crystal	symmetry	case	method	remark	²⁹Si Fermi contact term [MHz]	silicon-29 dipolar hyperfine coupling constant (A∥ − A_iso)/2 [MHz]
diamond cubic Si	Fd-3m	S on Si's site next to interstitial N, charge 0, spin 1/2, about Cs symmetry, nucleus: Si with 4 Si at 2.35 to 2.36 Å, 3.87 Å from the atom with the most spin	PBEsol on HSE06 geometries	the cell is far too small for this state; the isotropic part lacks core polarization	-18.8	-0.57